First-principles data

Compound & Space group & Theory & Remark & Formation enthalpy [eV atom⁻¹] & experiment \\
\hline
germanium carbide & P-4m2, no. 115 & DFT (PBEsol) & doubtful: it relaxed to a cell whose proportions differ from the given one's by over 8% & 1.0 & - \\
Mg5ZnSSe5 & R3 & HSE06 hybrid DFT & - & -1.3 & - \\
C$_{7}$H$_{5}$Cl$_{2}$NO$_{2}$ & P-1, no. 2 & r²SCAN+D3(BJ) & - & -0.2 & - \\
C$_{2}$H$_{9}$N$_{4}$Se$_{4}$P & Cc, no. 9 & HSE06+D3(BJ) & doubtful: it includes the strain energy of another functional's geometry & -0.2 & - \\
TaW$_{2}$Ag & Fm-3m, no. 225 & r2SCAN meta-GGA & - & 0.7 & - \\
Li2RhO3 & Immm & MACE-MPA-0 (machine-learned potential) & - & -1.5 & - \\
ordered Mg$_{0.4}$Cd$_{0.6}$Se$_{0.8}$Te$_{0.2}$ & Imm2, no. 44 & MACE-MPA-0 (machine-learned potential) & - & -0.8 & - \\
K$_{3}$NbO$_{2}$SeS & Cmc2$_{1}$, no. 36 & DFT (PBEsol) & - & -1.7 & - \\
Y$_{3}$MoSe$_{6}$ & R-3, no. 148 & SOGGA & doubtful: it includes the strain energy of another functional's geometry & -1.3 & - \\
V$_{2}$WMn$_{2}$ & R-3m, no. 166 & RPA@r²SCAN & - & -0.1 & - \\
Sr$_{3}$ZrTi$_{2}$O$_{9}$ & P-3m1, no. 164 & r2SCAN meta-GGA & doubtful: it includes the strain energy of another functional's geometry & -3.5 & - \\
VHfTaO$_{6}$ & P4$_{2}$nm, no. 102 & SCAN+rVV10 & doubtful: it includes the strain energy of another functional's geometry & -3.3 & - \\
Nb$_{8}$Ti$_{3}$AlMo$_{4}$ & Pm-3m, no. 221 & MACE-MPA-0 (machine-learned potential) & - & -0.1 & - \\
cadmium germanium phosphide & Amm2, no. 38 & rev-vdW-DF2 & doubtful: it includes the strain energy of another functional's geometry & 0.0 & CdGeP2 (I-42d): formation enthalpy = -0.252 eV/atom \\
ordered PtGe$_{0.5}$Si$_{0.5}$ & Pmc2$_{1}$, no. 26 & r2SCAN meta-GGA & - & -0.6 & - \\
Cd2Hg4Se3S3 & P1 & rMS-RPBEl & doubtful: it includes the strain energy of another functional's geometry & -0.2 & - \\